Simulation summary

Compound & Symmetry & Case & Theory & Remark & Result \\
\hline
Fe3Pt2Ni & C2/m & (100) surface, 6.4 Å film & PBEsol & - & γ$_{surf}$ 1.73 J/m2 \\
Ni$_7$Zn$_3$ & C2/m & - & HSE06 & - & calculated bandgap energy 0.00 eV \\
CrCo$_3$ (0001) surface & P6$_3$/mmc & film 3.9 angstroms in thickness & PBEsol & doubtful & average nearest-neighbor distance 2.320 Å; film thickness (nucleus to nucleus) 1.903 Å; minimum interatomic distance 2.320 Å \\
LaPt$_2$Zn$_2$ & I4/mmm & - & r2SCAN & - & N(E) within ~0.4 eV of E$_F$ 0.426 states/eV per atom \\